HCOOH/Ir(211) with 1.6 EtCp nm⁻² preadsorbed, 1.82 nm² cell by optB88-vdW//rev-vdW-DF2 (remark: the same calculation in rev-vdW-DF2 missed its lab check on clean surfaces) -> adsorption energy (negative if bound) -1.12 eV
hexafluorobutadiene adsorbed on bare In0.5Ga0.5As(110), coverage 0.69 per nm², intact by rev-vdW-DF2//r2SCAN+rVV10 (remark: the same calculation in r2SCAN+rVV10 missed its lab check; the alloy is an ordered stand-in) -> adsorption energy (negative if bound) -0.96 eV
NH3 adsorbed on Ru(0001) precovered with 11.8 F per nm², 1.02 nm² cell by RPBE//rev-vdW-DF2 (remark: the same calculation in rev-vdW-DF2 missed its lab check on clean surfaces) -> adsorption energy (negative if bound) -1.43 eV, change in adsorption energy from the clean surface (positive if weaker) -0.79 eV
BF3 adsorption on fluorinated bixbyite Y2O3(111), bridging F coverage 3.1 nm⁻², coverage 0.52 per nm², intact by rev-vdW-DF2//r2SCAN+rVV10 (remark: not checked against measurements) -> adsorption energy (negative if bound) -2.47 eV
pyridine adsorbed on bare monoclinic ZrO2(001), coverage 0.93 per nm², intact by ωB97M-V//r2SCAN+rVV10 (remark: the surface is metastable, as it has a lower form; a bond of the surface opens) -> adsorption energy (negative if bound) -2.12 eV
SiH4 adsorbed on Si-terminated CoSi2(111) precovered with 3.4 (EtCp) per nm², 1.49 nm² cell by rev-vdW-DF2 (remark: this method missed its lab check on clean surfaces; the layer has a lower arrangement that the search missed) -> adsorption energy (negative if bound) -0.25 eV
(CH3)3CNH2 on CO-precovered Rh(111) (7.9 CO/nm²), 1.01 nm² cell by RPBE//rev-vdW-DF2 (remark: the same calculation in rev-vdW-DF2 missed its lab check on clean surfaces) -> adsorption energy (negative if bound) 0.26 eV, change in adsorption energy from the clean surface (positive if weaker) 0.57 eV
Mo(CO)6 adsorbed on freestanding monolayer h-BN, coverage 0.74 per nm², intact by HSE06-D3//r2SCAN+rVV10 (remark: not checked against measurements) -> adsorption energy (negative if bound) -0.43 eV
MoCl5* on Cl-precovered Mo(321), 7.2 Cl nm⁻², 1.11 nm² cell by RPBE//rev-vdW-DF2 (remark: the same calculation in rev-vdW-DF2 missed its lab check on clean surfaces; the layer rearranges into a higher form than its reference, and a lower one may exist) -> adsorption energy (negative if bound) 0.54 eV
GaMe3 adsorbed on bare Ge(111), with adatoms and rest atoms (2×2), coverage 0.60 per nm², intact by HSE06-D3//r2SCAN+rVV10 (remark: the same calculation in r2SCAN+rVV10 missed its lab check; at best metastable, as a reacted form is lower in r2SCAN+rVV10) -> adsorption energy (negative if bound) -0.95 eV
CH4 adsorbed on hydroxylated tetragonal SrTiO3(001), SrO-ended, with 3.3 OH that bridge two Sr and 3.3 lattice OH per nm², coverage 0.83 per nm², intact by r2SCAN+rVV10 (remark: not checked against measurements; the real surface's reconstruction is left out; the surface is metastable, as it has a lower form) -> adsorption energy (negative if bound) -0.25 eV
O3 on fluorinated h-La2O3(0001) (15.0 F/nm²), coverage 0.83 per nm², intact by rev-vdW-DF2//r2SCAN+rVV10 (remark: not checked against measurements; one of several forms of this termination; the surface is metastable, as it has a lower form; a bond of the surface opens) -> adsorption energy (negative if bound) -0.34 eV